DFT results

Q: What does RPBE//r2SCAN+rVV10 give for the reaction H2 → H* + H* (on the surface's metal atoms) on molybdenum (110) surface with an ordered (2×1) oxygen adlayer in three-fold hollows at half-monolayer coverage (in-plane cell area 1.12 nm²) (remark: not checked against measurements)?
A: The reaction energy (from the separated reactants to the adsorbed products) is -0.47 eV.

Q: What does B2GP-PLYP-D3(BJ)//ωB97X-D3(BJ) give for the gas-phase dissociation IrCp(PMe3) → IrCp + PMe3 (remark: not checked against measurements)?
A: The bond dissociation energy at 0 K is 3.13 eV.

Task: estimate the DD-PBE0 result for N-doped amorphous In-Zn-O (one N_O, In:Zn = 1:2) (remark: a learned potential made the glass; not checked against measurements, and a related check on crystals missed).
Answer: standard deviation over sites of the transition level (+1/-1) 0.19 eV and standard deviation over sites of the transition level above valence band (+1/-1) 0.23 eV

Q: What does PBEsol give for Si_Pd–V_Pd defect complex in Pd2Si (palladium silicide) in #189 (remark: the same calculation in r2SCAN missed its lab check on diffusion in compounds; its lowest form is 2 × Pd vacancy plus Si interstitial; a lower path may exist; the crystal distorts easily, so it may depend on the cell)?
A: The migration barrier (in the basal plane) is 1.13 eV, the migration barrier counted from the lowest metastable state on its path (in the basal plane) is 1.04 eV and the saddle-point energy relative to the unreconstructed defect (in the basal plane) is 0.84 eV.

Task: estimate the rev-vdW-DF2 result for the band of the Si-O stretch of OH bonded to Si (mixed with the torsion of OH bonded to Si; motion of the slab's own bonds; 2 modes per cell) at the reacting site after the step O-H* + Hf(NEtMe)4 → O-Hf(NEtMe)3* + HNEtMe on α-cristobalite SiO2(101) surface with 4.9 single silanol groups per nm² (1.6 nm² per periodic cell) (remark: the product may have lower forms).
Answer: mean length of the stretching bonds 1.618 Å

Q: What does transition-state theory with Eckart tunneling on r2SCAN-D4//ωB97X-D3(BJ) give for the gas-phase reaction MoCl5 + Si(CH3)(OSiH3)3 → Mo(CH3)Cl4 + SiCl(OSiH3)3 (second reactant: a molecular model of a methyl; surface modeled: a low-k organosilicate) (remark: not checked against measurements)?
A: The log10 of the rate constant in cm³ molecule⁻¹ s⁻¹ (100 °C, high-pressure limit) is -39.0, the log10 of the rate constant in cm³ molecule⁻¹ s⁻¹ (200 °C, high-pressure limit) is -34.3, the log10 of the rate constant in cm³ molecule⁻¹ s⁻¹ (300 °C, high-pressure limit) is -31.3 and the log10 of the rate constant in cm³ molecule⁻¹ s⁻¹ (400 °C, high-pressure limit) is -29.1.

Task: estimate the r2SCAN result for B on Si's site next to a vacancy of C in 4H-SiC in P63mc (on the hexagonal site of C and the quasi-cubic site of Si, net spin 1 μB at charge 0 and 0 μB at charge -1) (remark: this method missed its lab check).
Answer: transition level above valence band (0/-1) 2.31 eV and transition level below conduction band (0/-1) 0.30 eV

Task: estimate the LDA result for HfO2 in the tetragonal P42/nmc structure with Ba replacing 6.25% of the cations, charge-balanced by vacancies on 3.12% of the O sites (zero pressure, one Hf30Ba2O62 SQS) (remark: not checked against measurements; the tetragonal cell is distorted, and is tetragonal only on average).
Answer: mean optical permittivity 5.09

Q: What does HSE06 on r2SCAN geometries give for an O atom (bonded to 3 In and 1 Zn; 3.13 Å from the defect) at interstitial H (charge -1; as a hydroxyl; nearest metals Ga at 2.4 Å, Zn at 2.5 Å, In at 2.6 Å, Zn at 2.7 Å and Ga at 3.1 Å) in amorphous 2:1:1 indium-gallium-zinc oxide (remark: such values missed their lab check; a learned potential made the glass; metals trap two of the electrons, and in HSE06 such forms are almost never as stable as charge +1; includes a lasting rearrangement of the glass)?
A: The quadrupole coupling C_Q of ¹⁷O is -1.97 MHz.

Q: What does ωB97M-V without VV10//ωB97X-D3(BJ) give for gaseous TeH(OEt) (name: ethoxohydridotellurium)?
A: The dipole moment is 1.19 D.

Task: estimate the r2SCAN + Boltzmann transport with a constant relaxation time result for La2Zn3Ge6 in Cmcm (r2SCAN structure, axes c < a < b) (remark: this method missed its lab check on Hall coefficients for a constant mean free path; so anisotropic that a polycrystal's value can lie far from the mean).
Answer: ordinary weak-field Hall coefficient at 295 K (negative if electron-like) (field along a) -10.3 ×10⁻¹⁰ m³/C, ordinary weak-field Hall coefficient at 295 K (negative if electron-like) (field along b) 11.1 ×10⁻¹⁰ m³/C, ordinary weak-field Hall coefficient at 295 K (negative if electron-like) (field along c) -17.5 ×10⁻¹⁰ m³/C and ordinary weak-field Hall coefficient at 295 K (negative if electron-like) (averaged over directions) -5.57 ×10⁻¹⁰ m³/C

Task: estimate the PBEsol ΔSCF on r2SCAN+rVV10 geometries result for a surface N atom (bonded to 2 H and Si, and to Hf of the adsorbate; donating an H bond to N; level with the adsorbate-free surface's top heavy atom; one of 3 alike) beside the adsorbed product of the step N-H* + HfI4 → N-HfI3* + HI on Si3N4(0001) (β phase, NH2: 6.0 nm⁻², NH: 6.0 nm⁻²) (θ = 0.67 nm⁻²) (remark: its lab check passed, but had no case like this; the product may have lower forms).
Answer: core-level N 1s binding energy (from the vacuum level of the adsorbate-free surface, calibrated to one measured line) 402.17 eV and core-level N 1s binding-energy shift (relative to the substrate's own line) 1.62 eV

Task: estimate the one-shot HSE06 on r2SCAN+rVV10 orbitals and geometries result for a substrate-free Hf0.5Zr0.5O2 film with a thickness of 2 cation layers, cut parallel to the (001) plane of the polar Pca21 crystal (polar axis along c, alternating Hf and Zr planes, 1 OH⁻ adsorbed on the positive surface and 1 H⁺ on the negative surface per 26 Å² cell) (remark: not checked against measurements; it may have no barrier to the lower form; only metastable).
Answer: surface energy (mean of both faces, relative to the crystal and free H2O at 0 K) 1.08 J/m2 and energy relative to the bulk monoclinic (P21/c) phase and free H2O at 0 K 960.4 meV per cation

Task: estimate the scalar-relativistic LDA result for the Ge–I pair (neutral atoms, isolated) (lowest state identified, spin-unrestricted SCF) (remark: unlike r2SCAN's).
Answer: net number of unpaired spins (0.7 Å apart) 1

Q: What does ωB97M-V/C-PCM//B3LYP-D4 with no outer waters give for the substitution of F⁻ for H2O in [TiF2(H2O)4]⁺ to form [TiF3(H2O)3] in aqueous solution (remark: the same calculation in ωB97M-V/SMD missed its lab check)?
A: The log10 of the binding constant at 25 °C is 19.5.

Task: estimate the r2SCAN result for a pair made of Si at the Ga position and an O monovacancy in InGaZnO4 (IGZO) in #10 (Ga and Zn ordered in rows, charge +1, C1 but nearly Cs symmetry, local vibrational mode: the 3rd highest of 4) (remark: its lab check passed, but had no case like this).
Answer: harmonic wavenumber 864 cm-1 and harmonic wavenumber (³⁰Si in place of ²⁸Si at the defect's Si) 852 cm-1